Task: estimate the PBE+D4 result for a two-dimensional crystal of AlB$_{2}$N$_{3}$ (remark: doubtful: the cell and its end members may not have kept one structure).
Answer: mixing energy relative to isostructural BN and AlN sheets 123.1 meV atom⁻¹

Task: estimate the r2SCAN+D4 result for a sheet of AlBN2 (remark: doubtful: it includes the strain energy of another functional's geometry).
Answer: mixing energy relative to isostructural BN and AlN sheets 300.4 meV atom⁻¹

Q: What does rVV10 give for a two-dimensional crystal of Al$_{3}$BN$_{4}$ (remark: doubtful: it includes the strain energy of another functional's geometry)?
A: The mixing energy relative to isostructural BN and AlN sheets is 196.2 meV atom⁻¹.

Task: estimate the PET-MAD-S 1.6 (machine-learned potential) result for a two-dimensional crystal of Al$_{2}$BN$_{3}$ (remark: doubtful: the cell and its end members may not have kept one structure).
Answer: mixing energy relative to isostructural BN and AlN sheets 85.02 meV atom⁻¹